{"compound": "V2Mo3Cr4", "space_group": "P-3m1", "system": "(10-10) surface, 7.3 Å film", "method": "HSEsol", "workfunction [eV]": 4.2}
{"compound": "HfSe2I2", "space_group": "No. 2", "method": "BEEF-vdW", "volume [Å3/atom]": 35}
{"compound": "LaIrRhSnP", "space_group": "No. 129", "system": "(1 0 0) slab, t_film = 4.1 Å", "method": "DFT (r2SCAN)", "mean nearest-neighbour distance [Å]": 2.516, "height difference between the highest and lowest nuclei in the film [Å]": 2.346, "closest atom–atom distance [Å]": 2.277}
{"compound": "Cu2CdSiS4", "space_group": "Pmn21", "system": "Na substituting for Cd, 1 in 4", "method": "DFT (PBEsol)", "remark": "doubtful", "total spin moment m_s of the cell [μ_B]": 0.127, "largest local spin magnetic moment μ_spin [μ_B]": 0.009}
{"compound": "Ti5MoMn6", "space_group": "No. 71", "system": "(0 0 1) slab, t_film = 18.7 Å", "method": "DFT (PBEsol)", "near-Fermi-level density of states (DOS, window half-width ≈ 0.2 eV) [states/eV per atom]": 1.001, "spin polarization around the Fermi energy [%]": -7.33, "largest local spin magnetic moment μ_spin [μ_B]": 1.653}
{"compound": "Ni2SnSb", "space_group": "P-6m2", "system": "neutral Ni vacancy, 32-atom cell", "method": "mBEEF", "near-Fermi-level density of states (DOS, window half-width ≈ 0.4 eV) [states/eV per atom]": 0.477}
{"compound": "tetragonal PtS", "system": "substitutional cadmium on the platinum site, substitution level 1/16", "method": "hybrid DFT (HSE06)", "remark": "doubtful: it includes the strain energy of another functional's geometry", "substitutional energy [eV]": 0.5}
{"compound": "Fe5Si3", "space_group": "P63/mcm", "system": "Ni substituting for Si, 1 in 12", "method": "MS-PBEl", "near-Fermi-level density of states (DOS, window half-width ≈ 0.4 eV) [states/eV per atom]": 0.567, "spin polarization around the Fermi energy [%]": -44.33, "total spin moment m_s of the cell [μ_B]": 39.15, "largest local spin magnetic moment μ_spin [μ_B]": 2.712}
{"compound": "ZnInGa", "system": "thin film exposing the (001) face, ≈12-Å-thick layer with the outermost Ga substituted by Al, indices in the ordered crystal's lattice basis", "method": "HSE03", "computed bandgap [eV]": 0.0}
{"compound": "Tl2TiFCl4", "space_group": "No. 123", "system": "substitutional bromine on the chlorine site, substitution level 1/16", "method": "PBEsol+U", "total spin moment m_s of the cell [μ_B]": 4, "largest local spin magnetic moment μ_spin [μ_B]": 0.919}
{"compound": "Ca4Bi2AsPO12", "space_group": "No. 8", "method": "DFT (r2SCAN)", "Debye temperature from elastic constants [K]": 349.4}
{"compound": "Sc3VO6", "space_group": "No. 148", "system": "substitutional hafnium on the vanadium site (site 2 of 2), substitution level 1/4", "method": "WC", "total spin moment m_s of the cell [μ_B]": 7, "largest local spin magnetic moment μ_spin [μ_B]": 2.129}
{"compound": "CsVSSe2", "space_group": "P-1", "system": "(010) surface, 6.6 Å film", "method": "DFT (r2SCAN)", "mean nearest-neighbour distance [Å]": 2.520, "height difference between the highest and lowest nuclei in the film [Å]": 5.502, "closest atom–atom distance [Å]": 2.220}
{"compound": "Zr4Sn", "space_group": "Imma", "system": "Y substituting for Zr (11-fold site), 6.25% Y", "method": "DFT (PBEsol)", "near-Fermi-level density of states (DOS, window half-width ≈ 0.4 eV) [states/eV per atom]": 1.138}
{"compound": "Heusler NbNi2Ga", "space_group": "No. 225", "system": "(1 1 0) slab, t_film = 4.2 Å", "method": "MS1", "workfunction [eV]": 4.6}
{"compound": "NbCo2Ni", "space_group": "R-3m", "system": "(0001) surface, 6.2 Å film", "method": "vdW-DF2", "magnetization M [μB/atom]": 0.3}